missing O atom with 2 Cl atoms added, near the boundary of amorphous Al$_{2}$O$_{3}$ on amorphous InGaZnO$_{4}$, 0.2 Å from interface 1 on the amorphous InGaZnO$_{4}$ side / HISS (remark: one site in one model; its depth differs with its charge; not checked against measurements) / binding energy of 2 Cl relative to free atoms (positive = bound), in charge state +1 before and after 3.57 eV